Compound; Symmetry; System; Theory; Remark; D(E) averaged from about 0.4 eV below to about 0.4 eV above E_F [states/eV per atom]
CaPdNiAl5; Imm2; neutral calcium vacancy, supercell of 32 atoms; HSE06; -; 0.322
ZrTa2AlC2; P63/mmc; neutral H interstitial, 48-atom cell; r²SCAN; doubtful: the average over energy may be far from the value at the Fermi level itself, and can even change the other way; 0.262
γ-Nb4N3; -; lead-on-niobium substitution (5-fold site), 12.5% Pb-doped; PBEsol; -; 0.449
Ni5Al2Ge; C2/m; copper-on-aluminum substitution, 1 out of 8; r²SCAN; doubtful: the average over energy may be far from the value at the Fermi level itself, and can even change the other way; 0.581
Hf5Zn; P4/mmm; neutral interstitial hafnium, supercell of 24 atoms; HSE06; -; 0.848
PdAu5In2; Pbam; zinc-on-indium substitution, 12.5% Zn-doped; PBEsol; -; 0.357
Sc3CuZn3Si2; P31m; neutral zinc antisite on the silicon site, supercell of 27 atoms; PBEsol; -; 0.371
HfWN2; P-6; -; LAK; -; 0.144
Zn3GaAl12; P4/mmm; neutral zinc vacancy (site 1 of 2), supercell of 32 atoms; r²SCAN; -; 0.370
LaCu4Ga6; P-6m2; Si substituting for Ga (12-fold site), 1 in 18; PBEsol; -; 0.323
Zr2HfPdSi4; Pm; -; PBEsol; -; 0.524
Ti3NbGe8; C222; -; PBEsol; -; 0.320
PtPdNi2Si2; P4mm; neutral palladium antisite on the silicon site (next to 4 Ni, 4 Pd and 1 Pt), supercell of 24 atoms; HISS; -; 0.324
Ga5N2P2Sb; Cm; neutral gallium vacancy (site 3 of 5), supercell of 30 atoms; rVV10; -; 0.194
YZrBi; I4/mmm; Sb substituting for Bi, 1 in 10; r²SCAN+rVV10; -; 0.905
TaNbCN; P3m1; lead-on-tantalum substitution (next to 6 C), 1 out of 12; HSE06; -; 0.272
SrRh6GeAs3; P-6m2; -; optB88-vdW; -; 0.472
La4Zn2In; R-3m; neutral oxygen interstitial, supercell of 28 atoms; PBEsol; -; 0.964
InBi2Se4; Pbam; -; HSE06; -; 0.237
Sc5IrZn4; P4/mmm; -; PBEsol; -; 0.739
CsPdTe; C2/m; -; r²SCAN+SOC; -; 0.404
LuCu6O8; I4/mmm; selenium-on-oxygen substitution, 1 out of 16; BEEF-vdW; -; 0.461
Sc4Ag2ZnGa; R-3m; tantalum-on-scandium substitution (next to 4 Ag, 3 Ga and 1 Zn), 1 out of 16; HSE03; -; 0.610
A15 Nb3In; -; gold-on-indium substitution, 12.5% Au-doped; PBEsol; -; 1.261